Calculated properties

Au₄InSn (C2), +0.8% (001) biaxial strain by DFT-PBEsol => calculated E_gap 0.00 eV
w-boron nitride (P6₃mc), +2% (10-10) biaxial strain by GW (G0W0 from PBE) => calculated E_gap 6.72 eV; vs measured: unstrained BN (phase not stated): band gap = 6.4 eV (300 K, indirect)
K₂ClBr (R-3m), +1% (0001) biaxial strain by GW (G0W0 from PBE) => calculated E_gap 7.29 eV
LiBS2 (I-42d) by DFT-PBEsol => calculated E_gap 2.38 eV
zinc tin nitride (ZnSnN₂) (R-3m) by DFT-PBEsol => calculated E_gap 0.66 eV
BiAlS₃ (P2₁/m) by PBE0@PBE => calculated E_gap 2.76 eV
CaCd₂Sb₂ (P-3m1) by HSE06@PBE (remark: doubtful: the step to a band edge, which was taken from another method's bands, may not hold here) => calculated E_gap 0.40 eV
PbHg₆S₇ (R3m), at the lattice parameters of PbCd₆S₇ by DFT (LDA) (remark: doubtful: so small a gap may close between the k-points) => calculated E_gap 0.02 eV